Calculated properties

TiRu3B2 [Pmc21] was studied in r2SCAN meta-GGA, where its computed band gap equals 0.0 eV.

NaSr6NiTi2O12 [R32] was studied in r2SCAN meta-GGA, where its cell volume per atom equals 14 A^3/atom.

BaCI [P-3m1] was studied in SCAN, where its magnetic moment equals 0.0 Bohr magnetons per atom.

ZrTaMn3Ni [R3m] was studied in r2SCAN meta-GGA, where its max. atomic moment equals 3.13 μB, its saturation magnetisation μ_0M_s equals 0.99 T, its modulus of the electron spin polarization P(E_F) equals 7 % and its energy of the lowest non-ferromagnetic order relative to the ferromagnetic state equals 20 meV per magnetic atom.

CrNb9O7 [P4/mmm] was studied in r2SCAN meta-GGA, where its magnetic moment equals 0.0 Bohr magnetons per atom.

LiAlHO [P2/m] was studied in r²SCAN+rVV10, where its ΔH_f equals -1.5 eV atom⁻¹.

HgSnS [P21/m] was studied in r²SCAN+rVV10, where its magnetic moment equals 0.0 Bohr magnetons per atom.

AgCuPdO2 [P-1] was studied in r2SCAN meta-GGA, where its ΔH_f equals -0.5 eV atom⁻¹.

BaMoAgP3 [Pm] was studied in r2SCAN meta-GGA, where its ρ equals 5.46 g/cm3, its energy above the lowest-energy combination of other phases equals 75 meV atom⁻¹, its atomisation energy per atom equals 4.11 eV atom⁻¹ and its DOS at E_F equals 0.22 per eV per atom.

Nb2HgZn2Al2Si2 [Cmcm] was studied in r2SCAN meta-GGA, where its ΔH_f equals -0.3 eV atom⁻¹.

Bi2Sb2Te3 [R-3m] was studied in r²SCAN+rVV10, where its cell volume per atom equals 34 A^3/atom.

Within r2SCAN meta-GGA, β-BBO is found to have a compression modulus of 56 GPa. Experimentally, it has a bulk modulus of 60.6 GPa (β).